Hf6MoWCo4 [I4/mmm, No. 139] by AM05 → density of states within about 0.4 eV of the Fermi level 0.868 states/eV per atom
Ir4Mg4AlB [C2/m, No. 12] by BEEF-vdW → density of states within about 0.2 eV of the Fermi level 0.333 states/eV per atom
Sn2SiGe5 [Cm, No. 8], +3% isotropic strain within the (001) plane by LDA → lowest optical phonon at the zone centre (negative if imaginary) 52.73 cm⁻¹
chromium phosphide [I4_1md, No. 109], fixed VP cell by LDA (VWN) → density of states within about 0.2 eV of the Fermi level 1.073 states/eV per atom, mean Fermi velocity 2.178 10⁵ m/s, largest spin moment on one atom 0.000 μB